## amorphous Ga-Zn mixed oxide with a molar Ga-to-Zn ratio of 1:5, Zn atom (bonded to 4 O at 1.87 to 2.04 Å), defect-free, quenched sample 5
r2SCAN results
remark: such values missed their lab check; a learned potential made the glass
C_Q(⁶⁷Zn): 26.8 MHz
electric-field-gradient (EFG) asymmetry η: 0.65

## amorphous Ga-Zn mixed oxide with a molar Ga-to-Zn ratio of 1:2, Zn atom (bonded to 4 O at 1.91 to 2.07 Å), defect-free, quenched sample 3
r2SCAN results
remark: such values missed their lab check; a learned potential made the glass; the sign means little, as η is near 1
C_Q(⁶⁷Zn): 24.1 MHz
electric-field-gradient (EFG) asymmetry η: 1

## amorphous Ga-Zn mixed oxide with a molar Ga-to-Zn ratio of 1:1, Zn atom (bonded to 4 O; 2.55 Å from the defect) at interstitial H (charge +1; as a hydroxyl; nearest metals Zn at 2.3 Å, Zn at 2.3 Å, Ga at 2.4 Å, Zn at 2.5 Å and Ga at 3.0 Å)
HSE06 on r2SCAN geometries results
remark: such values missed their lab check; a learned potential made the glass; the sign means little, as η is near 1
C_Q(⁶⁷Zn): 18.5 MHz

## amorphous In-Zn mixed oxide with a molar In-to-Zn ratio of 1:5, Zn atom (bonded to 4 O at 1.92 to 2.10 Å), defect-free, quenched sample 4
HSE06 on r2SCAN geometries results
remark: such values missed their lab check; a learned potential made the glass; the sign means little, as η is near 1
C_Q(⁶⁷Zn): 21.3 MHz

## amorphous Ga-Zn mixed oxide with a molar Ga-to-Zn ratio of 2:1, Zn atom (bonded to 4 O; 3.27 Å from the defect) at an O vacancy (charge +2; the missing O was bonded to 2 Ga and 1 Zn; nearest metals Zn at 2.4 Å, Ga at 2.5 Å, Ga at 2.8 Å, Ga at 2.9 Å and Zn at 3.3 Å)
HSE06 on r2SCAN geometries results
remark: such values missed their lab check; a learned potential made the glass
C_Q(⁶⁷Zn): 22.6 MHz

## amorphous In-Zn oxide (In:Zn = 1:2), Zn atom (bonded to 4 O at 2.03 to 2.06 Å), defect-free, quenched sample 7
HSE06 on r2SCAN geometries results
remark: such values missed their lab check; a learned potential made the glass
C_Q(⁶⁷Zn): 31.1 MHz

## a-InGaZnO (In:Ga:Zn = 2:3:1), Zn atom (bonded to 4 O at 1.86 to 2.08 Å), defect-free, quenched sample 3
HSE06 on r2SCAN geometries results
remark: such values missed their lab check; a learned potential made the glass; the sign means little, as η is near 1
C_Q(⁶⁷Zn): -24.3 MHz

## amorphous In-Zn oxide (In:Zn = 2:1), Zn atom (bonded to 4 O; 3.60 Å from the defect) at an O vacancy holding two H (charge +2; as one H on metal and a hydroxyl; the missing O was bonded to 2 In and 2 Zn; nearest metals Zn at 2.2 Å, In at 2.2 Å, Zn at 2.3 Å, In at 2.6 Å and In at 2.9 Å)
HSE06 on r2SCAN geometries results
remark: such values missed their lab check; a learned potential made the glass; includes a lasting rearrangement of the glass
C_Q(⁶⁷Zn): 7.6 MHz

## amorphous In-Ga-Zn oxide (In:Ga:Zn = 1:3:6), Zn atom (bonded to 4 O at 1.98 to 2.03 Å), defect-free, quenched sample 8
r2SCAN results
remark: such values missed their lab check; a learned potential made the glass
C_Q(⁶⁷Zn): -15.0 MHz
electric-field-gradient (EFG) asymmetry η: 0.71

## a-InGaZnO (In:Ga:Zn = 2:1:3), Zn atom (bonded to 4 O; 2.14 Å from the defect) at an O vacancy (charge +2; the missing O was bonded to 3 In and 1 Zn; nearest metals Zn at 2.1 Å, In at 2.2 Å, In at 2.4 Å, In at 2.6 Å and In at 3.5 Å)
LAK on r2SCAN geometries results
remark: such values missed their lab check; a learned potential made the glass; includes a lasting rearrangement of the glass
C_Q(⁶⁷Zn): 27.3 MHz